α-quartz silicon dioxide [P3_221], vacancy-sulfur pair (Va_{Si}–S_{O}), ground-state structure at each charge state q | DD-r2SCAN (remark: depends on the cell's size; not checked against measurements) | shift per unit pressure of the (0/-2) defect level measured from the valence band edge, E_T − E_V 52 meV/GPa | pressure coefficient of the energy separation from the (0/-2) level up to the CBM 77 meV/GPa
rhombohedral lanthanum aluminum oxide [R-3c], antimony substituting for aluminum (Sb_{Al}), ground-state structure at each charge state q | DD-r2SCAN (remark: rough, as the host's stress is far from linear; not checked against measurements) | shift per unit pressure of the (+2/0) defect level measured from the valence band edge, E_T − E_V 37 meV/GPa | pressure coefficient of the energy separation from the (+2/0) level up to the CBM -45 meV/GPa
indium(III) phosphide (InP), tin-phosphorus pair (Sn_{In}–P_{In}), ground-state structure at each charge state q | DFT-HSE06 (remark: the pair may not be bound; an unsure charge correction) | shift per unit pressure of the (+3/+2) defect level measured from the valence band edge, E_T − E_V 7 meV/GPa | pressure coefficient of the energy separation from the (+3/+2) level up to the CBM 82 meV/GPa